Calculated properties

| Formula | Space group | Functional | Density of states within about 0.4 eV of the Fermi level [states/eV per atom] |
|---|---|---|---|
| TaPt3 | No. 187 | DFT-LDA | 0.702 |